Calculated properties

Task: estimate the PBE+D3(BJ) result for rocksalt AgCl ((110) in-plane biaxial strain of +3%).
Answer: energy relative to the unstrained structure 4.381 meV per atom and mean biaxial stress (tension positive) 1.119 GPa

Task: estimate the PET-OMAD-S (machine-learned potential) result for TaNbS5 (space group Pm).
Answer: V/N 24 Å³/atom